B6P2AsSb3 (space group P3m1), (10-10) in-plane biaxial strain of -2.4%, no out-of-plane cell relaxation / LDA / energy relative to the unstrained structure 19.66 meV atom⁻¹ / average of the two in-plane principal stresses (tension taken as positive) -9.330 GPa